First-principles data

LC-ωPBE-D3(BJ)/SMD//B3LYP-D4 predicts that the aqueous AlCl2(H2O)-OAl(OH)2(H2O) + OH⁻ reaction (Al–O cleavage, Al2O3 cluster model) (hydrolysis reaction, 3 additional explicit waters, etchant concentration 1 mol/L) (remark: this method missed its lab check; the metal has fewer neighbors than in many solids, so may react far more easily than its film; the metal may hold too few waters; ωB97M-V's barriers on metals are below measured ones; forms with a further bridge, which can be much lower, were left out) has a free energy of activation ΔG<sub>act</sub> (25 °C, max. rise from reactants or any prior minimum) of 24.0 kJ mol⁻¹ and a log10(k<sub>Eyring</sub>/s⁻¹) per bond at 25 °C with 1 mol/L etchant of 8.6. DD-PBE0 on HSE06 geometries gives the Lu<sub>Hf</sub>–Ti<sub>Hf</sub> center in baddeleyite-type HfO<sub>2</sub> (charge +2, spin 3/2, about C1 symmetry, nucleus: Ti with 7 O at 1.83 to 2.21 Å, part of the defect, 2.12 Å from the atom with the most spin) (remark: transition-metal guests' couplings missed their lab check; much of the isotropic part may be the PAW potential's error; the orbital term is left out, and may be large) an isotropic part of the ⁴⁷Ti hyperfine tensor of 1.95 MHz. r2SCAN+rVV10 gives Ba-substituted polar orthorhombic Hf<sub>0.5</sub>Zr<sub>0.5</sub>O<sub>2</sub> with Ba on 6.25% of cation sites and 3.12% of the O sites vacant to compensate it (film orientation (001), biaxial strain -2%, one Hf<sub>15</sub>Zr<sub>15</sub>Ba<sub>2</sub>O<sub>62</sub> SQS, switching path: uniform, via Pbcm, oxygen through the cation planes) (remark: this method missed its lab check; real films switch at far lower fields) a homogeneous-switching coercive field from the path's steepest slope, forward of 16.3 MV/cm and an intrinsic E<sub>c</sub> from the steepest slope of the path (backward) of 17.2 MV/cm. rev-vdW-DF2 gives Hf_Co in CoSi<sub>2</sub>(110) (top surface layer, Co/Si-terminated) (Hf displaced from the lattice site after relaxation) a height h of Hf above the top atoms of the bare surface of 0.81 Å, a Hf offset from the lattice site of 0.81 Å, a distance between Hf and the closest Si atom of 2.66 Å, a partial charge on Hf from Bader analysis of 1.16 e and a largest shift in a host atom's position of 0.30 Å. LDA on r2SCAN+rVV10 geometries gives a shorted capacitor of polar (Pca21) Hf0.5Zr0.5O2 (001) between W(110) electrodes (8 cation planes thick, ordered alloy, bcc W strained to fit the film, abrupt single-domain model, polarization counted from cubic fluorite, with 1 O added for each outermost cation at its top interface, at the top electrode) (remark: the same calculation in r2SCAN+rVV10 missed its lab check; includes any change in the interface's bonding) a change in electron barrier height on polarisation reversal (pointing away from the electrode minus towards it) of 0.52 eV. collision-limit rate theory on ωB97M-V//ωB97X-D3(BJ) predicts that the gas-phase ligand exchange Ni(CH2CHCH2)Cp + In(CH3)3 → Ni(CH3)Cp + In(CH2CHCH2)(CH3)2 (remark: not checked against measurements; no saddle was found, and the real rate may be far lower; one step's saddle wasn't found in DFT; needs a change of spin, so may be far slower; another path, which needs no crossing of spins, may set the rate) has a log10 of an upper bound on the reaction probability per collision (100 °C, triplet path, high-pressure limit) of -12.2, a log10 of an upper bound on the reaction probability per collision (200 °C, triplet path, high-pressure limit) of -9.2, a log10 of an upper bound on the reaction probability per collision (300 °C, triplet path, high-pressure limit) of -7.3 and a log10 of an upper bound on the reaction probability per collision (400 °C, triplet path, high-pressure limit) of -5.9. r²SCAN gives a Ga atom (bonded to 4 O; 3.73 Å from the defect) at an O vacancy (charge +2; the missing O was bonded to 3 Ga; nearest metals Ga at 2.2 Å, Ga at 2.6 Å, Ga at 2.9 Å, Ga at 3.1 Å and Ga at 3.1 Å) in amorphous In-Ga oxide (In:Ga = 1:5) (remark: such values missed their lab check; a learned potential made the glass) a ⁷¹Ga quadrupolar coupling constant C_Q of -20.9 MHz and a η (EFG) of 0.71. HSE06 on r2SCAN+rVV10 geometries predicts that wurtzite-structure AlN containing 16.7 at.% zinc and 16.7 at.% silicon relative to total cations ((0001) layer, -1% biaxial strain, one quasi-random Al<sub>32</sub>Zn<sub>8</sub>Si<sub>8</sub>N<sub>48</sub> structure, lowest polarization-inversion path found with no constraint on the path, 48 formula units) (remark: not checked against measurements) has a transition-state energy for polarization switching, relative to the initial polar state of 91.7 meV per formula unit. HISS gives O vacancy with added S near the amorphous La<sub>2</sub>O<sub>3</sub>/amorphous SiO<sub>2</sub> interface (at a depth of 0.5 Å in amorphous La<sub>2</sub>O<sub>3</sub> from interface 1) (remark: one site in one model; a metastable level in HSE06; includes a wider rearrangement of the stack; its depth differs with its charge; the same calculation in HSE06 missed its lab check) a (-1/-2) charge transition level above the VBM of amorphous La<sub>2</sub>O<sub>3</sub> of 3.58 eV. r2SCAN+rVV10 predicts that the etch step (*O)2SiF2 + HCl(g) → (*O)SiClF2 + *OH (HCl breaking the Si-O back bond; once the site has reacted with 1 HF) on α-quartz SiO<sub>2</sub> (10-10) slab, vicinal silanol coverage 7.6 nm⁻² (1.31 nm² surface cell) (remark: charges from the smooth valence density) has a net charge of the gas-derived atoms at the transition state from Bader analysis of -0.04 e and a sum of the Bader charges of the atoms from the gas phase (products adsorbed) of -0.02 e. ωB97M-V/SMD//B3LYP-D4 with no outer waters gives aqueous [Mn(C2HO4)(H2O)4]⁺ (octahedral, sextet, ligand bound by 2 carboxyl O, protonated at carboxyl O; ligand, in any protonation state: oxalate) a HOMO energy of -9.658 eV, a LUMO energy (may be a diffuse state) of 0.413 eV, an implicit solvation energy of -390.8 kJ mol⁻¹ and a dipole moment μ about the centre of mass of 18.80 D. transition-state theory with Eckart tunneling on CCSD(T)//ωB97X-D3(BJ) gives the gas-phase formation of SiH<sub>3</sub>Br and AlH<sub>2</sub>Br from SiH<sub>2</sub>Br<sub>2</sub> and AlH<sub>3</sub> via ligand exchange (remark: not checked against measurements; overstated, as the saddle lies below the reactants; its basis overbinds saddles with such heavy atoms, so the barrier is probably too low) a log10 rate constant (cm3 molecule-1 s-1, 100 °C, high-P limit) of -14.3, a log10 rate constant (cm3 molecule-1 s-1, 200 °C, high-P limit) of -14.1, a log10 rate constant (cm3 molecule-1 s-1, 300 °C, high-P limit) of -13.9 and a log10 rate constant (cm3 molecule-1 s-1, 400 °C, high-P limit) of -13.8. r2SCAN ΔSCF on r2SCAN+rVV10 geometries gives a surface Pt atom (bonded to H and 9 Pt; 0.1 Å above the adsorbate-free surface's top heavy atom; one of 3 alike) beside the adsorbed product of the step N2H4 → NHNH2* + H* (N2H4 dissociates at a bond to H) on clean Pt(111) (adsorbed at a surface density of 0.94 × 10¹⁴ per cm²) (remark: the program warned about the relaxation's electronic state; the product may have lower forms) an E<sub>B</sub>(Pt 4f7/2) (E<sub>F</sub> = 0, calibrated to one experimental line) of 70.88 eV, a ΔE<sub>B</sub>(Pt 4f7/2) relative to the substrate line of -0.18 eV, a ΔBE_initial(Pt 4f7/2) vs. substrate peak of -0.36 eV and a Pt 4f7/2 core-level shift from the substrate line (final-state part only) of 0.18 eV. optB88-vdW//rev-vdW-DF2 gives C-H bond scission in adsorbed CH to give C* + H* on Al/Co-terminated CoAl(110) (remark: not checked against measurements) a ΔE of reaction with adsorbates at infinite separation of -0.10 eV. optB88-vdW//rev-vdW-DF2 predicts that the reaction Al(CH<sub>3</sub>)<sub>3</sub>* → Al(CH<sub>3</sub>)<sub>2</sub>* + CH<sub>3</sub>* on Al/Rh-terminated RhAl(110) precovered with 3.0 PF<sub>3</sub> per nm² (surface cell area 1.01 nm²) (remark: this method puts whole depositions too far uphill; a bond is so stretched that an adsorbate may be little more than its pieces; an adsorbed state may be short-lived) has a ΔE of reaction with adsorbates at infinite separation of -0.32 eV. optB88-vdW//rev-vdW-DF2 gives the reaction ZrF<sub>4</sub>* + AlH<sub>2</sub>* → AlH<sub>2</sub>F* + ZrF<sub>3</sub>* on D0₂₃-structured ZrAl<sub>3</sub>(110) with Al termination (remark: this method puts whole depositions too far uphill) a ΔE of reaction with adsorbates at infinite separation of 0.48 eV. HSE gives the point defect Fe<sub>Si</sub> in 3C-SiC in F-43m (3C polytype, charge +1, spin 1/2, about D2d symmetry, nucleus: Si with 4 C at 1.88 to 1.89 Å, 5.34 Å from the atom with the most spin, mean of 4 alike) (remark: the ground state is unsure; may be spin-contaminated) an atomic spin population (Voronoi partitioning) of 0.000 electrons. r²SCAN predicts that an O atom (of a hydroxyl; neighbours Ga at 1.86 Å (which has 5 O), In at 2.28 Å (5 O); H at 0.973 Å; 0.97 Å from the defect) at interstitial H (charge +1; as a hydroxyl; nearest metals Ga at 2.5 Å, In at 2.9 Å, In at 2.9 Å, Ga at 3.0 Å and Ga at 3.2 Å) in amorphous InGaO_x (In/Ga = 1/2) (remark: not checked against measurements; a learned potential made the glass; the structure isn't a minimum in HSE06; without the cell's charged background, about 0.2 eV higher per unit of positive charge; with the core hole its sign may differ) has an O 1s binding energy shift in the initial-state approximation, relative to the O mean in the pristine film of 0.80 eV and an initial-state contribution to the O 1s binding energy shift, referenced to the same atom with no defect present of 0.82 eV. r²SCAN gives Sc diffusing by the vacancy mechanism in Au in Fm-3m (occupying the Au lattice site, associated with a missing Au atom) (remark: this method missed its lab check on differences between solutes) an activation energy for diffusion including vacancy formation, thermal equilibrium vacancies of 1.31 eV and an extrinsic diffusion activation energy (fixed vacancy concentration) of 0.88 eV. TASK on r2SCAN+rVV10 geometries predicts that 2H-MoSe2 (P63/mmc) with Sn on 4.17% of the Mo sites (6.7×10²⁰ cm⁻³) (bulk layered crystal, periodic array of neutral dopants, at the undoped r2SCAN+rVV10 lattice, no spin-orbit coupling) (remark: not checked against measurements) has a shift on doping of the fourth-lowest level into which the conduction band edge splits (majority spin) of 0.154 eV, a spectral weight of the fourth-lowest level into which the conduction band edge splits (majority spin) of 19 %, a shift on doping of the fifth-lowest level into which the conduction band edge splits (majority spin) of 0.346 eV and a spectral weight of the fifth-lowest level into which the conduction band edge splits (majority spin) of 10 %. rev-vdW-DF2 predicts that near-surface diffusion of S away from the bulk in Si/Ti-terminated Ti<sub>5</sub>Si<sub>3</sub>(0001) (2.1 S/nm², subsurface (≤ 2.15 Å deep) → surface, most stable site of each) (remark: not checked against measurements) has an overall activation energy (no ZPE) of 2.76 eV, a zero-point energy correction to the barrier of -0.02 eV and a pre-exponential factor at 300 °C of 6.8e+12 s⁻¹. ωB97M-V//ωB97X-D3(BJ) gives the gas-phase reaction MoOCl4 + Si(OH)3(Si(OH)3) → MoO(Si(OH)3)Cl3 + SiCl(OH)3 (second reactant: a molecular model of an oxygen vacancy, which is an Si-Si bond; surface modeled: silica) (remark: not checked against measurements; a species has a lower, rearranged form) a ΔH<sub>rxn</sub> at 298 K of -117.5 kJ mol⁻¹, a ΔG<sub>rxn</sub> (100 °C, 1 bar) of -121.6 kJ mol⁻¹, a ΔG<sub>rxn</sub> (200 °C, 1 bar) of -122.7 kJ mol⁻¹, a ΔG<sub>rxn</sub> (300 °C, 1 bar) of -123.8 kJ mol⁻¹ and a ΔG<sub>rxn</sub> (400 °C, 1 bar) of -125.0 kJ mol⁻¹. LAK on r2SCAN geometries gives an O atom (bonded to 1 In, 1 Ga and 1 Zn; 3.59 Å from the defect) at an O vacancy holding one H (charge -1; as H on metal; the missing O was bonded to 1 In, 1 Ga and 1 Zn; nearest metals Ga at 1.5 Å, In at 1.8 Å, Zn at 2.3 Å, In at 3.4 Å and Ga at 3.6 Å) in amorphous In-Ga-Zn-O (In:Ga:Zn = 1:4:1) (remark: such values missed their lab check; a learned potential made the glass; metals trap two of the electrons, and in HSE06 such forms are almost never as stable as charge +1) a nuclear quadrupole coupling constant C_Q of ¹⁷O of 4.77 MHz. DD-RSH-CAM predicts that the point defect As<sub>O</sub> in cubic Sc<sub>2</sub>O<sub>3</sub> (remark: the carriers may be the host's own; a charge may not be stable; a further charge may be stable; this method missed its lab check) has a max. stable charge state q of 7 e.